{"formula": "Hf2TiSe4Te2", "case": "neutral Hf vacancy (next to 3 Se and 3 Te) in a sheet, 27-atom cell", "xc": "optB88-vdW", "remark": "doubtful", "vacuum work function [eV]": 5.60}
{"formula": "Sc6Zr3SO2", "sg": "#12", "xc": "r²SCAN", "aggregate shear-wave velocity VS [km s⁻¹]": 3.125, "elastic-constant Debye temperature TD [K]": 388.8}
{"formula": "Fr2TlRhF6", "sg": "Fm-3m", "case": "(110) surface, 6.5 Å film", "xc": "HSE", "calculated band gap [eV]": 4.10}
{"formula": "AgAuSn2Sb2", "sg": "#115", "xc": "HSE", "Voigt–Reuss–Hill shear modulus [GPa]": 3.58, "E_VRH [GPa]": 10.54, "E_mix (ref. AgSnSb and AuSnSb, both F-43m) [meV per atom]": -0.667, "ν (Hill average)": 0.472, "vL (polycrystal) [km s⁻¹]": 2.849, "aggregate shear-wave velocity VS [km s⁻¹]": 0.658}
{"formula": "BaMgPt2Al(100)", "sg": "#119", "case": "6.4 Å slab", "xc": "rVV10", "calculated band gap [eV]": 0.00}
{"formula": "MgB2S4", "sg": "I4/m", "case": "(100) surface, 13.5 Å film", "xc": "HSE", "calculated min. direct gap [eV]": 3.342}
{"formula": "ScIn2Al2N5", "sg": "#8", "case": "neutral In-on-Al antisite defect (In(Al)) (site 2 of 2), 30-atom simulation cell", "xc": "M06", "calculated width of the largest electronic gap close to EF [eV]": 3.638, "calculated energy gap between occupied and unoccupied states [eV]": 3.638}
{"formula": "Mg2SiO4", "sg": "P-3m1", "case": "Pt substituting for Mg (site 2 of 2), 25% Pt", "xc": "HSEsol", "calculated width of the largest electronic gap close to EF [eV]": 2.656, "calculated energy gap between occupied and unoccupied states [eV]": 2.656, "M_tot per cell [μ_B]": 2, "largest on-site spin moment [μ_B]": 1.343, "lab value": "undoped Mg2SiO4 (forsterite, Pnma): band gap = 8.7 eV (300 K, normal-incidence specular reflectance)"}
{"formula": "CuPS", "sg": "Pnma", "case": "(010) surface, 8.8 Å film", "xc": "MS-PBEl", "remark": "doubtful: it includes the strain energy of another functional's geometry", "surface energy [J m⁻²]": 0.36}
{"formula": "La3ScSn12", "sg": "#123", "case": "neutral Sn vacancy (V(Sn)) (site 1 of 5), 32-atom simulation cell", "xc": "AM05", "electronic DOS in a window of about ±0.4 eV centered on the Fermi energy [states/eV per atom]": 0.580}
{"formula": "Ni6In2N", "sg": "Fm-3m", "case": "(111) surface, 4.3 Å film", "xc": "N12", "vacuum work function [eV]": 4.44}
{"formula": "Ca4Sn2N(001)", "sg": "#141", "case": "21.5 Å slab", "xc": "TM", "vacuum work function [eV]": 3.65}